Within DFT (r2SCAN), Zn₃Au₂CuHf₃ (#189) is found to have a dNN(Cu–Zn) of 2.50 Å, a dNN(Au–Zn) of 2.72 Å and a dNN(Hf–Cu) of 2.79 Å.
Sn₃Zn₃Ba (#166) was studied in DFT (r2SCAN), where its free-carrier plasma frequency equals 2.25 eV, its root-mean-square Fermi velocity equals 3.81 ×10⁵ m/s, its electrical resistivity times electron MFP equals 40.5 ×10⁻¹⁶ Ω m², its ωp,min equals 1.40 eV, its largest principal value of ωp equals 2.57 eV and its best-axis ρλ equals 32.1 ×10⁻¹⁶ Ω m².
Within DFT (r2SCAN), Sn₃Co₂S₃ (#148) is found to have a calculated logarithmic volume derivative of the minimum direct bandgap of -2.19 eV and a bulk modulus under hydrostatic loading of 99.4 GPa.
InPdMg₆ (#123) was studied in DFT (r2SCAN), where its G equals 23.3 GPa, its Young's modulus (Y) equals 61.0 GPa, its lateral contraction ratio ν equals 0.31, its density equals 3.80 g/cm3, its bulk modulus under hydrostatic loading equals 53.7 GPa and its universal anisotropy index A^U equals 2.8.
Within DFT (r2SCAN), La2Ni4AsP3 (P-4m2) is found to have a resistivity–mean free path product along the worst axis of 40.6 ×10⁻¹⁶ Ω m².
Within DFT (r2SCAN), Fe₂Ba₂OSe₂F₂ (#139) is found to have a maximum sphere-projected spin moment of 3.28 μB and a stabilization energy of the best altermagnetic state over the best competing magnetic state of -46 meV per magnetic atom.
Within r2SCAN+rVV10, IrBrCl3 (Cc) is found to have an absolute local spin moment on Ir including SOC of 0.26 μB and an absolute local spin moment on Br including SOC of 0.13 μB.
MnCdMgCl₆ (#102) was studied in r2SCAN+U, where its distance to the convex hull equals 26 meV atom⁻¹ and its density equals 3.19 g/cm3.